Calculated properties

Hf6STe in #23 was studied in AM05 (remark: doubtful: it includes the strain energy of another functional's geometry), where its ΔH_mix relative to Hf3Te (I-4) and Hf3S (I-4) equals 23.85 meV per atom.